{"formula": "cubic AsTe", "sg": "Fm-3m, No. 225", "case": "+1.6% uniaxial strain along [111]", "xc": "PBE+D3", "wavenumber of the lowest-lying optical phonon at the Brillouin zone centre (negative if imaginary) [cm^-1]": 139.5}
{"formula": "SnGeSi6", "sg": "P-42m", "case": "at 2 GPa", "xc": "GFN1-xTB (tight binding)", "wavenumber of the lowest-lying optical phonon at the Brillouin zone centre (negative if imaginary) [cm^-1]": 53.06}
{"formula": "Ti4CN3", "sg": "P4/mmm", "xc": "PET-OMAD-S (machine-learned potential)", "wavenumber of the lowest-lying optical phonon at the Brillouin zone centre (negative if imaginary) [cm^-1]": 190.5}
{"formula": "rhombohedral Al2AsSb", "sg": "R3m, No. 160", "case": "+1.5% biaxial strain in the (0001) plane", "xc": "MACE-MPA-0 (machine-learned potential)", "wavenumber of the lowest-lying optical phonon at the Brillouin zone centre (negative if imaginary) [cm^-1]": 59.68}
{"formula": "monoclinic As2GaN3", "sg": "Pm, No. 6", "xc": "PET-MAD-S 1.6 (machine-learned potential)", "wavenumber of the lowest-lying optical phonon at the Brillouin zone centre (negative if imaginary) [cm^-1]": 75.74}
{"formula": "hexagonal diamond Si", "sg": "P63/mmc", "case": "+1% uniaxial strain along [1-100], other dimensions held", "xc": "SCC-DFTB (tight binding)", "wavenumber of the lowest-lying optical phonon at the Brillouin zone centre (negative if imaginary) [cm^-1]": 125.8}
{"formula": "IrPtAl2", "sg": "P4/mmm", "case": "+3% biaxial strain in the (001) plane", "xc": "PBE", "wavenumber of the lowest-lying optical phonon at the Brillouin zone centre (negative if imaginary) [cm^-1]": 55.16}
{"formula": "orthorhombic Cu6SnSb", "sg": "Pmm2, No. 25", "xc": "PET-OMAD-S (machine-learned potential)", "wavenumber of the lowest-lying optical phonon at the Brillouin zone centre (negative if imaginary) [cm^-1]": 80.15}
{"formula": "stannite CZTSe", "case": "+1.5% biaxial strain in the (100) plane", "xc": "LDA", "wavenumber of the lowest-lying optical phonon at the Brillouin zone centre (negative if imaginary) [cm^-1]": 52.69}
{"formula": "tetragonal Hg2STe", "sg": "P-4m2, No. 115", "xc": "PBE+D3", "wavenumber of the lowest-lying optical phonon at the Brillouin zone centre (negative if imaginary) [cm^-1]": 10.93}
{"formula": "trigonal HfTi2CN2", "sg": "P-3m1, No. 164", "xc": "PET-OMat-S (machine-learned potential)", "wavenumber of the lowest-lying optical phonon at the Brillouin zone centre (negative if imaginary) [cm^-1]": 123.3}
{"formula": "1T-rhodium ditelluride", "xc": "PET-OMat-S (machine-learned potential)", "wavenumber of the lowest-lying optical phonon at the Brillouin zone centre (negative if imaginary) [cm^-1]": 103.8}
{"formula": "cubic Cu3Ga", "sg": "Pm-3m, No. 221", "case": "on the lattice of Ni3Ga", "xc": "PBEsol", "wavenumber of the lowest-lying optical phonon at the Brillouin zone centre (negative if imaginary) [cm^-1]": 191.2}
{"formula": "PbZr3O4F6", "sg": "Fm-3m", "xc": "PBEsol", "wavenumber of the lowest-lying optical phonon at the Brillouin zone centre (negative if imaginary) [cm^-1]": 54.95}
{"formula": "orthorhombic PdNi3", "sg": "Cmmm, No. 65", "xc": "PBE", "wavenumber of the lowest-lying optical phonon at the Brillouin zone centre (negative if imaginary) [cm^-1]": 106.5}
{"formula": "tetragonal K4HF3", "sg": "P4/mmm, No. 123", "xc": "SevenNet-0 (machine-learned potential)", "wavenumber of the lowest-lying optical phonon at the Brillouin zone centre (negative if imaginary) [cm^-1]": 59.40}
{"formula": "HfVO4", "sg": "R-3m", "xc": "CHGNet 0.3.0 (machine-learned potential)", "wavenumber of the lowest-lying optical phonon at the Brillouin zone centre (negative if imaginary) [cm^-1]": -202.8}
{"formula": "rhombohedral ZnHgSTe", "sg": "R3m, No. 160", "case": "on the lattice of CdHgSTe", "xc": "MACE-MPA-0 (machine-learned potential)", "wavenumber of the lowest-lying optical phonon at the Brillouin zone centre (negative if imaginary) [cm^-1]": 24.83}
{"formula": "HfSiSe", "sg": "P4/nmm", "case": "on the lattice of HfSiS", "xc": "PBEsol", "remark": "doubtful: differences from other cells or methods may come from unequal k-meshes, smearings or other settings", "wavenumber of the lowest-lying optical phonon at the Brillouin zone centre (negative if imaginary) [cm^-1]": 107.7}
{"formula": "cubic In3Au", "sg": "Fm-3m, No. 225", "xc": "PBE", "wavenumber of the lowest-lying optical phonon at the Brillouin zone centre (negative if imaginary) [cm^-1]": 43.19}
{"formula": "Sc2Te3 (scandium(III) telluride)", "case": "2D sheet", "xc": "PBE", "wavenumber of the lowest-lying optical phonon at the Brillouin zone centre (negative if imaginary) [cm^-1]": 45.30}
{"formula": "AsCl3", "case": "sheet", "xc": "PET-MAD-S 1.6 (machine-learned potential)", "wavenumber of the lowest-lying optical phonon at the Brillouin zone centre (negative if imaginary) [cm^-1]": -155.1}
{"formula": "Na2FeO4", "sg": "Cmcm", "case": "-2.4% biaxial strain in the (001) plane, other dimensions held", "xc": "PBE", "wavenumber of the lowest-lying optical phonon at the Brillouin zone centre (negative if imaginary) [cm^-1]": -48.21}
{"formula": "cubic CsLiMoO4 (cesium lithium molybdate)", "sg": "F-43m, No. 216", "xc": "SevenNet-l3i5 (machine-learned potential)", "wavenumber of the lowest-lying optical phonon at the Brillouin zone centre (negative if imaginary) [cm^-1]": -75.09}